DFT results

formula, space group, method, remark, result
RhK2RbCl6, Pmmn, r²SCAN+rVV10, -, mean Rb Bader volume 27.4 Å³; mean K Bader volume 21.6 Å³; mean Rh Bader volume 13.1 Å³; mean Cl Bader volume 30.7 Å³
AgPdY, I4mm, r2SCAN, -, d_NN(Y–Ag) 2.93 Å; d_NN(Y–Pd) 2.95 Å
Ba3SrCa2S6, C2/m, r²SCAN+rVV10, -, enthalpy of formation -2.42 eV atom⁻¹
AlIrFeTa, F-43m, r2SCAN, -, electron occupation of the 5d subshell per tantalum atom 3.9; band center ε_5d − E_F of occupied Ta states -3.55 eV; electron occupation of the 3d subshell per iron atom 6.9; band center ε_3d − E_F of occupied Fe states -1.90 eV; electron occupation of the 5d subshell per iridium atom 8.0; band center ε_5d − E_F of occupied Ir states -4.05 eV
TlSCN, Pbcm, r2SCAN, -, cell volume per atom 21.7 Å³/atom
Ir2BaSi2, P21/c, r2SCAN, "metallic, and in good metals electrons carry most of the heat", K/G 2.61; compressional wave velocity 4.57 km s⁻¹; shear wave velocity 2.30 km s⁻¹; Debye-averaged speed of sound 2.58 km s⁻¹; T_Debye 280 K; minimum lattice contribution to the thermal conductivity 0.68 W/m-K
In4AgPt3Sr2, P-4m2, r2SCAN, -, reflectivity at 450 nm 53 %; reflectivity at 550 nm 65 %; reflectivity at 633 nm 65 %; reflectivity at 650 nm 65 %
MAX-phase GaSc2C, -, r2SCAN, -, cell volume per atom 17.2 Å³/atom
AmFeCaNaO6, F-43m, r²SCAN+U, -, d_NN(Fe–O) 1.95 Å; d_NN(Am–O) 2.05 Å; d_NN(Ca–O) 2.83 Å; d_NN(Na–O) 2.83 Å
MgSrBaAsP, Cmc21, r²SCAN+rVV10, -, electron mass parallel to the a-axis 0.19 mₑ; m_e* along c 0.75 mₑ; electron effective mass m_e* along the b direction 0.97 mₑ
Fe2SrBaO6, P4/mmm, r²SCAN+U, -, average Bader charge of Ba 1.58 e; average Bader charge of Sr 1.64 e; average Bader charge of Fe 1.95 e; average Bader charge of O -1.19 e
BeNaSb, P63/mmc, r2SCAN, -, compression modulus 37 GPa